According to B3LYP-D4/C-PCM with 12 explicit outer waters, aqueous [Cu(C7H3NO4)(H2O)2] (square pyramidal, doublet, ligand bound by 2 carboxyl O and 1 ring N; ligand, in any protonation state: dipicolinate) has an average Cu–N bond distance to the ligand ring of 1.929 Å, an average Cu–O bond distance for coordinated carboxy groups of 2.053 Å, a mean Cu–O(H2O) bond length of 2.104 Å, a H-bond count with outer waters (solute as donor) of 4 and a number of HOH···solute hydrogen bonds from the outer waters of 5.